First-principles data

Formula	Symmetry	Method	Remark	Result
TmYO2(O2)	Cm	r2SCAN	-	E_ST (hole) 0.839 eV; STH level depth 2.09 eV
Mg2Te3O8	No. 15	r2SCAN	-	E_ST (hole) 0.73 eV; STH level depth 1.98 eV
KY2AgS4	Cmcm	r2SCAN+rVV10	no self-trapped carrier was found	E_ST (hole) 0.00 eV
RbCuHfS3	No. 63	r2SCAN	no self-trapped carrier was found	E_ST (hole) 0.00 eV
B3 magnesium selenide	-	r2SCAN+rVV10	-	E_ST (hole) 0.11 eV; STH level depth 0.68 eV
SrTeS3	No. 33	r2SCAN+rVV10	no self-trapped carrier was found	E_ST (hole) 0.00 eV
Ti(CO3)2 (titanium(IV) carbonate)	No. 205	r2SCAN+rVV10	-	E_ST (hole) 0.537 eV; STH level depth 1.70 eV
MgB9N	No. 166	r2SCAN	no self-trapped carrier was found	E_ST (hole) 0.00 eV